RPBE predicts that a single Cu atom adsorbed on Mo(110) at a biaxial strain of −1.5% (remark: not checked against measurements) has a minimum activation energy for surface diffusion by hopping of 0.202 eV.

PBEsol on r²SCAN+rVV10 geometries predicts that a hexagonal wurtzite Al0.67Sc0.33N(0001) slab between the Ti-terminated (111) surfaces of two TiN electrodes shorted together (8 cation planes thick, ordered alloy with zigzag chains of the rarer cation, rock-salt TiN strained to fit the film, abrupt single-domain model, with 2/3 N added for each outermost cation at its top interface) (remark: not checked against measurements; the electrode is strained by up to 5.6%; an electrode reconstructed) has a Δ[(φ_n,top + φ_n,bottom)/2] between polarization states (up − down) of -0.55 eV and an E_up − E_down per unit area of -1.88 J m⁻².

HSE06 on r²SCAN geometries predicts that the antiphase boundary on (110) in gallium antimonide (GaSb) [F-43m] (under 2% compressive biaxial strain in the plane, repeated every 30 Å) (remark: not checked against measurements) has a theoretical decrease in band gap of 0.086 eV, a ΔE_VBM (E_VBM minus that of the perfect crystal) of 0.013 eV, a ΔE_c relative to the perfect crystal (positive = higher in energy) of -0.073 eV and a theoretical band gap of the unfaulted crystal of 0.805 eV.

optB88-vdW//r²SCAN+rVV10 gives the reaction N-H* + SiH3Cl → N-SiH3* + HCl on NH2/NH-terminated amorphous Si3N4 (4.3 NH2/nm², 4.3 NH/nm²) (1.16 nm² cell) (remark: not checked against measurements; its edge-sharing tetrahedra may be unusually reactive; one patch of a glass that a learned potential made; the slab has a lower form) an E(separated products) − E(separated reactants) of 0.12 eV.